Computed values

## rs-MgO (16-f.u. supercell, 4 Mg replaced with Be), (111)-oriented film, -2% biaxial epitaxial strain, one SQS supercell, P1 symmetry, a$_{pc}$ ≤ b$_{pc}$ ≤ c$_{pc}$
LDA results
remark: the same calculation in r2SCAN+rVV10 missed its lab check; for one orientation of the dopants; r2SCAN+rVV10 missed a lab check of how strain shifts anatase's soft mode
frequency of the soft mode polarized along a: 421 cm⁻¹
ω$_{soft}$ (E ∥ b): 421 cm⁻¹
polar soft-mode frequency ω$_{SM}$ along c: 433 cm⁻¹
soft-mode fraction of the ionic dielectric constant along a: 0.08
soft-mode share of the b-axis lattice permittivity: 0.15
proportion of the ionic dielectric response along c arising from the soft phonon: 0.15

## amorphous InGaZnO4, O atom (neighbours Ga at 1.89 Å (which has 4 O), Zn at 1.99 Å (4 O), Zn at 2.12 Å (4 O), In at 2.25 Å (4 O); 5.79 Å from the defect) at an O vacancy holding one H (charge 0; as H on metal; the missing O was bonded to 2 In and 1 Ga; nearest metals Ga at 2.1 Å, Ga at 2.3 Å, In at 2.5 Å, In at 2.7 Å and In at 3.4 Å)
LAK on r2SCAN geometries results
remark: a learned potential made the glass; it may ionize in a larger cell; this form is never the stable one in HSE06
integrated s spin density within the atom's PAW sphere: 0.016 electrons
p-orbital spin population in the atom's PAW sphere: 0.061 electrons

## the gas-phase dissociation EtPO3H2 → CH3CH2PO2OH + H, parent molecule: ethylphosphonic acid
B2GP-PLYP-D3(BJ)//ωB97X-D3(BJ) results
remark: not checked against measurements
bond dissociation energy (BDE) at 0 K: 4.78 eV

## clean (110) facet of Mo, dicarbonyl(methylcyclopentadienyl)(nitrosyl)molybdenum adsorbed on a full inhibitor layer of acetic acid (bound by AcOH → C2H3O* + O* + ½ H2; 3.9 per nm²), cell footprint 1.54 nm²
optB88-vdW//r2SCAN+rVV10 results
remark: not checked against measurements
adsorption energy of the intact molecule, negative when bound: -0.90 eV